Calculated properties

Q: What does DFT-PBE give for an atomically thin sheet of SbVTe4 (+1.5% in-plane uniaxial strain perpendicular to the shortest lattice vector) (remark: doubtful)?
A: The total energy per atom referenced to zero strain is 1.488 meV atom⁻¹.

Task: estimate the MACE-MPA-0 (machine-learned potential) result for Fe14CoNi [Cmmm] (-1.5% biaxial strain in the (001) plane, other dimensions held).
Answer: total energy per atom referenced to zero strain 8.040 meV atom⁻¹ and average in-plane normal stress (+ tensile, − compressive) -7.396 GPa

Q: What does PET-OMat-S (machine-learned potential) give for Au2Pb [Fd-3m, #227] (-1% isotropic strain within the (001) plane)?
A: The total energy per atom referenced to zero strain is 0.338 meV atom⁻¹ and the average in-plane normal stress (+ tensile, − compressive) is -0.242 GPa.

Q: What does SevenNet-l3i5 (machine-learned potential) give for Li3Al2Bi2 [C2/m, #12] (+1% isotropic strain within the (010) plane) (remark: doubtful: it relaxed to a cell whose proportions differ from the given one's by over 8%)?
A: The total energy per atom referenced to zero strain is 0.978 meV atom⁻¹ and the average in-plane normal stress (+ tensile, − compressive) is 0.625 GPa.

Task: estimate the SevenNet-0 (machine-learned potential) result for Sr2HfTiO6 [Amm2, #38] (-0.8% isotropic strain within the (010) plane).
Answer: total energy per atom referenced to zero strain 1.494 meV atom⁻¹ and average in-plane normal stress (+ tensile, − compressive) -2.255 GPa

Task: estimate the PET-OMAD-S+D3(BJ) (machine-learned potential) result for Bi2SbTe3 [P3m1] (+2% biaxial strain in the (0001) plane).
Answer: total energy per atom referenced to zero strain 2.542 meV atom⁻¹ and average in-plane normal stress (+ tensile, − compressive) 0.680 GPa

Task: estimate the rigid-ion Morse (force field) result for TiSi2O6 [C222] (+1% biaxial strain in the (001) plane).
Answer: total energy per atom referenced to zero strain 1.132 meV atom⁻¹ and average in-plane normal stress (+ tensile, − compressive) 1.167 GPa

Q: What does PET-MAD-S 1.6 (machine-learned potential) give for NbP [I41md] (+3% uniaxial strain along [001])?
A: The total energy per atom referenced to zero strain is 7.859 meV atom⁻¹ and the axial stress under uniaxial loading (tensile positive) is 5.309 GPa.

Q: What does MACE-MPA-0 (machine-learned potential) give for RhCo [R-3m] (+1.6% uniaxial strain along [0001], other dimensions held)?
A: The total energy per atom referenced to zero strain is 3.917 meV atom⁻¹ and the axial stress under uniaxial loading (tensile positive) is 5.944 GPa.

Task: estimate the DFT (LDA) result for antifluorite rubidium sulphide [Fm-3m, #225] (-3% isotropic strain within the (001) plane).
Answer: total energy per atom referenced to zero strain 7.645 meV atom⁻¹ and average in-plane normal stress (+ tensile, − compressive) -1.137 GPa

Q: What does rigid-ion Morse (force field) give for BaSrTi2O6 (BST50) [Amm2, #38] (uniaxial strain ε = +1.5% along [010]) (remark: doubtful)?
A: The total energy per atom referenced to zero strain is 1.164 meV atom⁻¹ and the axial stress under uniaxial loading (tensile positive) is 1.988 GPa.

Task: estimate the DFT-PBEsol result for an atomically thin sheet of GaAsP2 (uniaxial strain of +1.5% parallel to the shortest primitive vector, no Poisson relaxation).
Answer: total energy per atom referenced to zero strain 1.788 meV atom⁻¹ and uniaxial stress (tension positive) 1.118 N/m

Task: estimate the PET-OMat-S (machine-learned potential) result for Ga2AlAs2Sb [P3m1, #156] (uniaxial strain ε = +1.5% along [11-20]).
Answer: total energy per atom referenced to zero strain 1.429 meV atom⁻¹ and axial stress under uniaxial loading (tensile positive) 1.220 GPa

Q: What does PET-OMat-S (machine-learned potential) give for an atomically thin sheet of LuNbSe4 (-0.75% in-plane uniaxial strain perpendicular to the shortest lattice vector)?
A: The total energy per atom referenced to zero strain is 0.381 meV atom⁻¹ and the uniaxial stress (tension positive) is -0.397 N/m.

Task: estimate the EAM (force field) result for CuAl [P-6m2, #187] (uniaxial strain ε = -1.5% along [0001]).
Answer: total energy per atom referenced to zero strain 1.733 meV atom⁻¹ and axial stress under uniaxial loading (tensile positive) -2.797 GPa

Q: What does non-SCC DFTB (tight binding) give for high quartz (silicon dioxide) (biaxially strained by +1% in the (0001) plane, cell otherwise fixed)?
A: The total energy per atom referenced to zero strain is 2.447 meV atom⁻¹ and the average in-plane normal stress (+ tensile, − compressive) is 2.969 GPa.

Task: estimate the PET-OMAD-S+D3(BJ) (machine-learned potential) result for HfSnS4 [P-3m1, #164] (uniaxial strain ε = +0.8% along [11-20]).
Answer: total energy per atom referenced to zero strain 0.516 meV atom⁻¹ and axial stress under uniaxial loading (tensile positive) 0.988 GPa

Q: What does PET-MAD-S 1.6 (machine-learned potential) give for ordered Hf0.5Ti0.5O2 [I-4m2, #119] (biaxially strained by +1.5% in the (001) plane, cell otherwise fixed)?
A: The total energy per atom referenced to zero strain is 7.967 meV atom⁻¹ and the average in-plane normal stress (+ tensile, − compressive) is 6.458 GPa.

Q: What does GFN1-xTB (tight binding) give for HfGeSi4N8 [I-4, #82] (uniaxial strain ε = +1.5% along [001])?
A: The total energy per atom referenced to zero strain is 0.859 meV atom⁻¹ and the axial stress under uniaxial loading (tensile positive) is 1.659 GPa.

Task: estimate the PET-OMat-S (machine-learned potential) result for Nd2O2Se (neodymium oxyselenide) [P-3m1, #164] (+2% isotropic strain within the (0001) plane).
Answer: total energy per atom referenced to zero strain 8.471 meV atom⁻¹ and average in-plane normal stress (+ tensile, − compressive) 3.289 GPa

Q: What does PET-OMAD-S (machine-learned potential) give for LaYAl2O6 [Imm2, #44] ([001], [100] shear strain component = +1.8%)?
A: The total energy per atom referenced to zero strain is 0.811 meV atom⁻¹ and the shear stress τ is 1.366 GPa.

Q: What does PET-MAD-S 1.6+D3(BJ) (machine-learned potential) give for Ba2ZnWO6 [Fm-3m] (-2.4% uniaxial strain along [110])?
A: The total energy per atom referenced to zero strain is 4.710 meV atom⁻¹ and the axial stress under uniaxial loading (tensile positive) is -4.787 GPa.

Q: What does DFT (LDA) give for chalcopyrite copper indium diselenide [I-42d, #122] (+0.8% isotropic strain within the (100) plane)?
A: The total energy per atom referenced to zero strain is 0.558 meV atom⁻¹ and the average in-plane normal stress (+ tensile, − compressive) is 0.468 GPa.

Q: What does PET-MAD-S 1.6 (machine-learned potential) give for YBa2Cu3O7 [Pmmm] (+1% biaxial strain in the (001) plane, other dimensions held)?
A: The total energy per atom referenced to zero strain is 2.984 meV atom⁻¹ and the average in-plane normal stress (+ tensile, − compressive) is 3.526 GPa.

Task: estimate the DFT-PBEsol result for Li3Cd [Fm-3m, #225] (uniaxial strain ε = -1.5% along [111]).
Answer: total energy per atom referenced to zero strain 0.591 meV atom⁻¹ and axial stress under uniaxial loading (tensile positive) -0.646 GPa

Task: estimate the SevenNet-0 (machine-learned potential) result for PtPdSi2 [Pmc21] (-3% biaxial strain in the (001) plane, other dimensions held).
Answer: total energy per atom referenced to zero strain 30.94 meV atom⁻¹ and average in-plane normal stress (+ tensile, − compressive) -11.63 GPa

Task: estimate the DFT (LDA) result for Li3Bi (lithium bismuthide) [P6_3/mmc, #194] (uniaxial strain ε = +0.8% along [11-20]).
Answer: total energy per atom referenced to zero strain 0.244 meV atom⁻¹ and axial stress under uniaxial loading (tensile positive) 0.558 GPa

Q: What does DFT (r2SCAN) give for an atomically thin sheet of BiSbSe3 (biaxial strain ε∥ = +4%)?
A: The total energy per atom referenced to zero strain is 24.76 meV atom⁻¹ and the mean normal membrane stress (tension positive) is 3.194 N/m.

Task: estimate the PET-MAD-S 1.6 (machine-learned potential) result for zinc-blende GaN [F-43m] (+3% uniaxial strain along [111]).
Answer: total energy per atom referenced to zero strain 11.61 meV atom⁻¹ and axial stress under uniaxial loading (tensile positive) 10.82 GPa

Q: What does DFT-PBEsol give for NiFe [C2/m, #12] (-1.5% isotropic strain within the (001) plane) (remark: doubtful)?
A: The total energy per atom referenced to zero strain is 5.498 meV atom⁻¹.

Q: What does MACE-MPA-0 (machine-learned potential) give for Mg2CdZnO4 [P4mm] (+0.8% uniaxial strain along [110])?
A: The total energy per atom referenced to zero strain is 0.250 meV atom⁻¹ and the axial stress under uniaxial loading (tensile positive) is 0.894 GPa.

Task: estimate the SevenNet-l3i5 (machine-learned potential) result for PtNi3GeSi3 [Pm, #6] (+3% strain along [001], no Poisson relaxation).
Answer: total energy per atom referenced to zero strain 6.579 meV atom⁻¹ and axial stress under uniaxial loading (tensile positive) 5.186 GPa